Task: estimate the r2SCAN result for a (100)-oriented surface of SrAuIn in Pnma (7.7 Å film).
Answer: electronic density of states near the Fermi level (within about 0.2 eV) 0.663 states/eV per atom

Q: What does HSE03 give for a (11$\bar{2}$0)-oriented surface of Pt$_2$NiCuAl$_6$ in P3m1 (8.3 Å film)?
A: The electronic density of states near the Fermi level (within about 0.2 eV) is 0.308 states/eV per atom.

Task: estimate the OFR2 result for a (100)-oriented slab of Fe$_4$Pd$_4$Ni$_5$ (about 9 Å thick (on the ordered crystal's own axes)).
Answer: electronic density of states near the Fermi level (within about 0.2 eV) 0.789 states/eV per atom, degree of spin polarisation around E$_F$ -64.54 % and largest local magnetic moment (spin contribution) 3.190 μB

Task: estimate the PBEsol result for SrNiCu$_2$ in R$\bar{3}$m.
Answer: electronic density of states near the Fermi level (within about 0.2 eV) 0.491 states/eV per atom and mean magnitude of the group velocity on the Fermi surface 4.961 10⁵ m/s

Q: What does HSE06 give for a (100)-oriented surface of Sr$_2$NiH$_5$ in I4mm (5.2 Å film)?
A: The electronic density of states near the Fermi level (within about 0.2 eV) is 0.338 states/eV per atom.

Task: estimate the r2SCAN result for a (100)-oriented surface of LaIr$_2$GeSi in I4mm (12.4 Å film).
Answer: electronic density of states near the Fermi level (within about 0.2 eV) 0.390 states/eV per atom

Task: estimate the r2SCAN result for a (001)-oriented surface of CrNi$_2$ in I4/mmm (5.3 Å film).
Answer: electronic density of states near the Fermi level (within about 0.2 eV) 1.290 states/eV per atom

Task: estimate the r2SCAN result for Ca$_3$AgGa$_3$Sn$_2$ in P$\bar{6}$2m.
Answer: electronic density of states near the Fermi level (within about 0.2 eV) 0.228 states/eV per atom

Q: What does TASK give for a (11$\bar{2}$0)-oriented surface of ZnSn$_2$Bi in R3m (6.5 Å film) (remark: doubtful)?
A: The electronic density of states near the Fermi level (within about 0.2 eV) is 0.278 states/eV per atom.

Task: estimate the r2SCAN result for a (110)-oriented surface of Y$_5$Ru$_4$Ni in P4/mmm (4.8 Å film) (remark: doubtful).
Answer: electronic density of states near the Fermi level (within about 0.2 eV) 0.628 states/eV per atom

Task: estimate the PBEsol result for the (100) surface of Pd3In2As in Cmc21 (11.6 Å film) (remark: doubtful: the cells may differ in a second way, such as a distortion that only some of them made, so their differences needn't come from the stated change).
Answer: electronic density of states near the Fermi level (within about 0.2 eV) 0.537 states/eV per atom

Q: What does PBEsol give for the (110) surface of Au3InSb2 in I4/mmm (5.6 Å film)?
A: The electronic density of states near the Fermi level (within about 0.2 eV) is 0.628 states/eV per atom.